Computed values

Calculations on a surface W atom (bonded to 10 W, and to Nb and Cl of the adsorbate; level with the adsorbate-free surface's top heavy atom; one of 4 alike) beside reacted NbCl5 (split into Cl2Nb (on W) and 3 × Cl (on W)) on clean W(110) surface (adsorption density 0.88 nm⁻²) with PBEsol ΔSCF on r2SCAN+rVV10 geometries (remark: its lab check passed, but had no case like this; other products may be lower) yield a W 4f7/2 core-level binding energy relative to E_F (calibrated against one experimental peak) of 31.21 eV and a W 4f7/2 binding energy shift relative to the substrate peak of -0.18 eV.